Calculated properties

DFT-r2SCAN predicts that an O atom (bonded to 2 Ga and 1 Zn; 2.82 Å from the defect) at an O vacancy holding one H (charge -1; as H on metal; the missing O was bonded to 1 Ga and 3 Zn; nearest metals Zn at 1.6 Å, Zn at 1.8 Å, Ga at 1.9 Å, Zn at 2.0 Å and In at 3.4 Å) in InGaZnO<sub>4</sub> with an amorphous structure (remark: such values missed their lab check; a learned potential made the glass; metals trap two of the electrons, and in HSE06 such forms are almost never as stable as charge +1) has a NQCC C_Q for ¹⁷O of 3.10 MHz and an EFG asymmetry parameter η of 0.73.